{"formula": "chalcopyrite ZnSiAs₂", "xc": "HSE06 hybrid DFT", "E_f [eV/atom]": -0.27, "measured": "formation enthalpy -92.9 kJ/mol"}
{"formula": "AuScS₂", "sg": "R3̄m", "case": "temperature: 600, bands: hse06, carriers: holes, doping: 19", "xc": "AMSET without the carriers' screening of phonons (r²SCAN's bands fitted to HSE06's, with spin-orbit coupling)", "S (AMSET, p = 10¹⁹ cm⁻³, T = 600 K) [uV/K]": 280, "maximum p-type power factor at 600 K from AMSET [μW/(cm K²)]": 5.8, "(S²σ)_max for hole doping along the highest-PF axis (AMSET, T = 600 K) [μW/(cm K²)]": 8.2, "ratio of the maximum p-type power factor along the best axis to the worst-axis power factor at the same carrier concentration (AMSET, 600 K)": 1.7, "maximum p-type thermoelectric figure of merit at 600 K (assumed κ_L)": 0.25}